Calculated properties

HSE03 run on cubic AlK₂LiCl₆ (#225) finished: calculated energy gap = 5.29 eV
PBEsol+DMFT run on Mn2Mo (Fmmm) finished: calculated energy gap = 0.00 eV
rev-vdW-DF2 run on tetragonal magnesium selenide (MgSe) (#129) finished: calculated energy gap = 2.02 eV; vs experimental value: MgSe (zincblende, F-43m): band gap = 4.0 eV
HSE run on AlB3P2Sb2 (Cmm2) (remark: doubtful) finished: calculated energy gap = 0.36 eV
DFT-LDA run on Pd4Ni (C2/m) finished: calculated energy gap = 0.00 eV
HSE run on rhombohedral SnMgPb₃Te₅ (#160) finished: calculated energy gap = 0.86 eV
HSEsol run on tetragonal Ru₃TaSi₂ (#123) finished: calculated energy gap = 0.00 eV
HISS run on trigonal ZrZn₂N₂ (#164) finished: calculated energy gap = 0.00 eV
rev-vdW-DF2 run on tetragonal AlZnMg (#107) finished: calculated energy gap = 0.00 eV
HSE12s+SOC run on trigonal TiHf₂Te₆ (#164), +1% (0001) biaxial strain finished: calculated energy gap = 0.00 eV
HISS run on delafossite CuYO₂ (#166), uniaxial strain ∥ [11-20]: +2% finished: calculated energy gap = 4.42 eV; vs experimental value: unstrained CuYO2 (phase not stated): optical gap = 3.5 eV
HSE12 run on Ba2HFCl2 (P-4m2) finished: calculated energy gap = 5.43 eV